Simulation summary

1. heavily thallium-doped β-Ga₂O₃ (C2/m) with dopants occupying 8.33% of the gallium sites (3.2×10²¹ atoms/cm³), neutral dopant in a periodic supercell, site coordinated by 6 O, undoped r2SCAN lattice parameters, C_s site symmetry, without SOC: DFT (r2SCAN) (remark: not checked against measurements) conduction electron group velocity as a fraction of the undoped band's at the filling level for one electron per dopant atom, corrected for folding by the dopant superlattice 0.81, Bloch spectral weight of the unfolded CB where E_F would lie if each dopant donated one electron 59 %, Tl-derived fraction of the conduction band (CB) at the nominal Fermi level for one electron per impurity 32 %, conduction-band character from the original atom on the dopant site before substitution, at the one-electron-per-dopant Fermi level 4.0 %
2. amorphous indium gallium zinc oxide with an atomic ratio of In:Ga:Zn = 1:1:2, O atom (bonded to 2 Ga and 2 Zn; 3.34 Å from the defect) at interstitial H (charge -1; as H on metal; nearest metals Zn at 1.7 Å, In at 1.9 Å, Zn at 2.3 Å, Zn at 2.9 Å and Ga at 3.1 Å): DFT (r2SCAN) (remark: not checked against measurements; a learned potential made the glass; usually not the lowest form at this charge; includes a lasting rearrangement of the glass; without the cell's charged background, about 0.2 eV higher per unit of positive charge; with the core hole its sign may differ) O 1s XPS binding energy shift (initial-state approximation) referenced to the mean of all O sites in the defect-free film 0.43 eV, defect-induced initial-state shift in the O 1s binding energy of the same atom 0.13 eV